niobium nitride Nb8N5 (Cmmm, no. 65), substitutional tungsten on the niobium site (W_Nb) (4-fold site), 1 in every 16 substituted / PBE / density of states within about 0.4 eV of the Fermi level 0.539 states/eV per atom
Ti2CN (R-3m, no. 166), substitutional molybdenum on the titanium site (Mo_Ti), 1 in every 14 substituted / PBE / density of states within about 0.4 eV of the Fermi level 0.309 states/eV per atom
Li2AuAgCd4 (R3m), neutral Cd vacancy (next to 1 Ag, 1 Au and 6 Li), 32-atom cell / TPSS / density of states within about 0.4 eV of the Fermi level 0.302 states/eV per atom
titanium niobium germanide TiNbGe4 (Amm2, no. 38), neutral carbon in an interstitial position (C_i), simulation box of 30 atoms / rev-vdW-DF2 / density of states within about 0.4 eV of the Fermi level 0.499 states/eV per atom
HfReS2Se2 (P-6m2), Br substituting for Se, under +2.4% of biaxial strain in the (0001) plane (on the ordered crystal's own axes), 1 in 8 / PBE / density of states within about 0.4 eV of the Fermi level 0.458 states/eV per atom
Hf3TiN4 (Pm-3m), V substituting for Ti, 1 in 4 / PBEsol / density of states within about 0.4 eV of the Fermi level 0.389 states/eV per atom
TiCo5In2N2 (I4/mmm) / PBEsol / density of states within about 0.4 eV of the Fermi level 0.767 states/eV per atom / spin polarisation near the Fermi level -19.37 % / highest zone-centre vibration of the computed cell 682.1 cm⁻¹ / largest spin moment on one atom 0.922 μB / energy of mixing from Ti3InN and Co3InN in the Pm-3m structure 8.689 meV/atom
Au, neutral lattice vacancy (Vac_Au), simulation box of 27 atoms / PBE (remark: doubtful) / density of states within about 0.4 eV of the Fermi level 0.356 states/eV per atom
barium nitride Ba3N (P6_3/mcm, no. 193) / PBE / density of states within about 0.4 eV of the Fermi level 0.867 states/eV per atom
SrInCdSb2 (P3m1) / rVV10 / density of states within about 0.4 eV of the Fermi level 0.296 states/eV per atom
HfZrCN (P3m1, no. 156), neutral vacant nitrogen site (Vac_N), simulation box of 36 atoms / PBE / density of states within about 0.4 eV of the Fermi level 0.287 states/eV per atom
titanium platinum silicide TiPt7Si8 (Pm, no. 6), neutral titanium on the platinum site (Ti_Pt) (site 3 of 7), simulation box of 32 atoms / SCAN / density of states within about 0.4 eV of the Fermi level 0.330 states/eV per atom
ordered RuGe0.2Si0.8 (R-3m, no. 166) / WC / density of states within about 0.4 eV of the Fermi level 0.172 states/eV per atom
Ga2CO (P3m1, no. 156) / PBEsol / density of states within about 0.4 eV of the Fermi level 0.104 states/eV per atom
In2BAs3 (Cm, no. 8) / LDA / density of states within about 0.4 eV of the Fermi level 0.051 states/eV per atom
Hf6In5 intermetallic (P6_3/mmc, no. 194) / PBE / density of states within about 0.4 eV of the Fermi level 0.912 states/eV per atom
CSi5 (P-6m2), neutral Si vacancy (site 4 of 5), 36-atom cell / LAK / density of states within about 0.4 eV of the Fermi level 0.166 states/eV per atom
Fe3Co2Ni intermetallic (P-3m1, no. 164) / PBE / density of states within about 0.4 eV of the Fermi level 1.022 states/eV per atom / spin polarisation near the Fermi level -70.60 % / largest spin moment on one atom 2.768 μB
ordered WGe0.4Si1.6 (I4mm, no. 107) / PW91 / density of states within about 0.4 eV of the Fermi level 0.152 states/eV per atom
ordered Hf0.25Ti0.75Si (Pm, no. 6), neutral vacant titanium site (Vac_Ti) (site 3 of 3), simulation box of 32 atoms / PBEsol / density of states within about 0.4 eV of the Fermi level 0.450 states/eV per atom
Li2AgIn (F-43m), neutral In-on-Ag antisite, 32-atom cell / WC / density of states within about 0.4 eV of the Fermi level 0.317 states/eV per atom
MnCo4Ni3 intermetallic (P-4m2, no. 115), substitutional iron on the cobalt site (Fe_Co) (site 3 of 3), 12.5% Fe-doped / PBEsol / density of states within about 0.4 eV of the Fermi level 1.151 states/eV per atom / spin polarisation near the Fermi level -23.83 % / net spin moment of the cell 22.85 μB / largest spin moment on one atom 2.950 μB
K3Li (Fm-3m) / PBEsol / density of states within about 0.4 eV of the Fermi level 0.688 states/eV per atom / Drude plasma energy (mean over directions) 3.703 eV / resistivity times mean free path, ρλ (mean over directions) 23.54 10⁻¹⁶ Ω m² / energy of mixing from K and Li in the Im-3m structure 97.64 meV/atom
tetragonal CrB (I41/amd), (110) surface, 5.1 Å film / LDA / density of states within about 0.4 eV of the Fermi level 0.744 states/eV per atom